compound, space group, method, remark, E_form [eV/atom]
FeSnPb2O6, R3, rVV10, doubtful, -1.4
HfWN2, P-6, LDA, doubtful: it includes the strain energy of another functional's geometry, -1.4
HgZn2S3, P21, GGA-PBEsol, doubtful: it relaxed to a cell whose proportions differ from the given one's by over 8%, -0.6
CaMgAg5, I-4m2, GGA-PBEsol, -, -0.2
Cd2TaNbO7, "Cm, monoclinic", r²SCAN, -, -2.4
Na4Se3S, "P3m1, trigonal", GGA-PBEsol, -, -0.8
SrMg5, "P6/mmm, hexagonal", GGA-PBEsol, -, 0.0
Ra2IBr7, "P1, triclinic", GGA-PBEsol, -, -1.5